Simulation summary

* TlBa3RhO6 in R-3c: r2SCAN meta-GGA electron eff. mass (ab plane) 0.69 m_e, electron m* (∥ c) 0.51 m_e